BFeO3 (Pnma, No. 62) (compare: structure) was studied in PBEsol against the same structure, where its energy in PBEsol above the lower structure in its try's report equals 30 meV per atom.
Within PBEsol against the same structure, rhodarsenide (AsRh2) (compare: structure) is found to have an energy in PBEsol above the lower structure in its try's report of 62 meV per atom.
Within PBEsol against the same structure, HP-Bi2O3 (compare: structure) is found to have an energy in PBEsol above the lower structure in its try's report of 34 meV per atom.
Within PBEsol against the same structure, CsCuF3 (Pbcn, No. 60) (compare: structure) is found to have an energy in PBEsol above the lower structure in its try's report of 24 meV per atom.
Br4Cs2I2Pd (I4/mmm, No. 139) (compare: structure) was studied in PBEsol against the same structure, where its energy in PBEsol above the lower structure in its try's report equals 15 meV per atom.
AlO4P (Fddd, No. 70) (compare: structure) was studied in PBEsol against the same structure, where its energy in PBEsol above the lower structure in its try's report equals 7 meV per atom.
Ca2Si (Fm-3m, No. 225) (compare: structure) was studied in PBEsol against the same structure, where its energy in PBEsol above the lower structure in its try's report equals 34 meV per atom.
Na2S (P-62m) (compare: structure) was studied in PBEsol against the same structure, where its energy in PBEsol above the lower structure in its try's report equals 35 meV per atom.
KO3Ta (Ima2, No. 46) (compare: structure) was studied in PBEsol against the same structure, where its energy in PBEsol above the lower structure in its try's report equals 77 meV per atom.
Within PBEsol against the same structure, hexagonal GeO2 (compare: structure) is found to have an energy in PBEsol above the lower structure in its try's report of 86 meV per atom.
F6KRb2Sc (R3, No. 146) (compare: structure) was studied in PBEsol against the same structure, where its energy in PBEsol above the lower structure in its try's report equals 25 meV per atom.